Simulation summary

SrCoRh4P2 (No. 71) / GGA-PBEsol / electronic DOS in a window of about ±0.2 eV centered on the Fermi energy 0.589 states/eV per atom
YInPt2O7 (No. 74) / HSE / electron band mass 1.52 m_0
Ga3B2SbN3As3 (P31m), at 1.5 GPa / LDA / electronic DOS in a window of about ±0.4 eV centered on the Fermi energy 0.211 states/eV per atom
UNi2P2 (No. 139), under uniaxial strain of +0.75% in the [110] direction / PBEsol+SOC / electronic DOS in a window of about ±0.2 eV centered on the Fermi energy 1.341 states/eV per atom / largest local magnetic moment (spin contribution) 1.202 μB / maximum absolute m_orb over all atomic sites 1.420 μB
ordered Ba0.5Sr0.5PtO3 (No. 156) / HSE / theoretical E_g 3.55 eV
NbRuCoAl (No. 47) / PET-OMat-S (machine-learned potential) / modulus of rigidity (Hill average) 77.61 GPa / E_VRH 205.9 GPa / isotropic Poisson ratio (VRH) 0.326 / speed of sound (longitudinal, polycrystalline) 6.063 km/s / transverse sound velocity v_t of the polycrystalline aggregate 3.079 km/s / Debye temperature from elastic wave velocities 424.3 K
BeCdPb2As4 (I-4), -1.2% uniaxial strain along [110] / r²SCAN / mean atomic volume 26.4 Å3/atom
In3Ag2Co2Sb3 (No. 156) / LDA / electronic DOS in a window of about ±0.2 eV centered on the Fermi energy 0.560 states/eV per atom